DFT results

CsAgSrCl4 (space group #11) by r2SCAN+rVV10 → heat of formation -2.07 eV atom⁻¹
VMoPt4 (space group Pmmm) by r²SCAN → heat of formation -0.50 eV atom⁻¹
Ca8Pd2Ag (space group #8) by r²SCAN → heat of formation -0.30 eV atom⁻¹
ScHf2Ru3 (space group #123) by r²SCAN → heat of formation -0.81 eV atom⁻¹
Ca6Ge2NF (space group #225) by r²SCAN → heat of formation -1.35 eV atom⁻¹
Y3Ni2Cu9 (space group Immm) by r²SCAN → heat of formation -0.19 eV atom⁻¹
Nd5Si3C (space group #193) by r²SCAN → heat of formation -0.57 eV atom⁻¹
Sc2Fe5ZnB2 (space group #127) by r²SCAN → heat of formation -0.17 eV atom⁻¹
UTcC2 (space group #62) by r²SCAN → heat of formation -0.27 eV atom⁻¹
Sr2Pt3Sn4Ge (space group #115) by r²SCAN → heat of formation -0.72 eV atom⁻¹
Sc12MgIn3 (space group #123) by r²SCAN → heat of formation -0.26 eV atom⁻¹
KInH (space group R-3m) by r2SCAN+rVV10 → heat of formation -0.27 eV atom⁻¹
Zr13Pt2 (space group #2) by r²SCAN → heat of formation -0.27 eV atom⁻¹
LiNi6Si6 (space group P6/mmm) by r²SCAN → heat of formation -0.46 eV atom⁻¹
La4YMg3 (space group #123) by r²SCAN → heat of formation -0.07 eV atom⁻¹
Zr4InN (space group #10) by r²SCAN → heat of formation -0.80 eV atom⁻¹
Ni8In2As (space group #123) by r²SCAN → heat of formation -0.12 eV atom⁻¹
SrCaCuO3 (space group #12) by r²SCAN → heat of formation -2.36 eV atom⁻¹
PdPt5Bi (space group P4/mmm) by r²SCAN → heat of formation -0.04 eV atom⁻¹
CrB-type MnB by r²SCAN → heat of formation -0.46 eV atom⁻¹ [experiment: MnB (Pnma): formation enthalpy = -75.3 kJ/mol (298 K)]
Tl3Np2VSe6 (space group #12) by r2SCAN+rVV10 → heat of formation -1.15 eV atom⁻¹
Ca3CdBr8 (space group R-3m) by r2SCAN+rVV10 → heat of formation -1.98 eV atom⁻¹
Ca3ScZr2As6 (space group #12) by r²SCAN → heat of formation -1.40 eV atom⁻¹
Ca6Sb3As (space group #14) by r2SCAN+rVV10 → heat of formation -1.19 eV atom⁻¹
SrMgZnSn2 (space group #119) by r²SCAN → heat of formation -0.42 eV atom⁻¹
ZrRhZnAl (space group #216) by r²SCAN → heat of formation -0.69 eV atom⁻¹
Ca2ZnP2 (space group #194) by r²SCAN → heat of formation -1.09 eV atom⁻¹
CeCdBr6 (space group #12) by r2SCAN+rVV10 → heat of formation -1.44 eV atom⁻¹
BaLaB12 (space group #225) by r²SCAN → heat of formation -0.57 eV atom⁻¹
Co2PdPt3 (space group #123) by r²SCAN → heat of formation -0.13 eV atom⁻¹
ScHf3Ga12 (space group #99) by r²SCAN → heat of formation -0.43 eV atom⁻¹
TlSrLaCuO5 (space group #99) by r²SCAN → heat of formation -2.12 eV atom⁻¹